Formula & Method & Surface energy γ [J/m²] & Potential for clearing [eV] & Average of the surface stress [N/m] & Distance to the nearest phase transition [eV] \\
\hline
As impurity in strained Si(001) under Sb (ε = +3%, Δμ_Sb = −0.7 eV) & r2SCAN & 0.988 & -1.14 & 0.175 & 0.38 \\